First-principles data

Task: estimate the HSE06+D3 result for aurous iodide (Cmcm).
Answer: calculated band gap 3.02 eV